{"formula": "Ga₂BP₃", "sg": "#44", "case": "P = 5 GPa", "xc": "r2SCAN", "volume [Å³/atom]": 16.3}
{"formula": "Sc₆CdB₂Sb", "sg": "#123", "case": "[001] axis strained uniaxially by +3.6%", "xc": "PET-OMAD-S (machine-learned potential)", "volume [Å³/atom]": 20.1}
{"formula": "Al₂NP", "sg": "#156", "case": "-1.2% equibiaxial strain in (0001)", "xc": "PBEsol", "volume [Å³/atom]": 14.7}
{"formula": "CuPt-ordered InGaSb2", "sg": "R3m", "case": "at 4 GPa", "xc": "PBEsol", "volume [Å³/atom]": 29.4}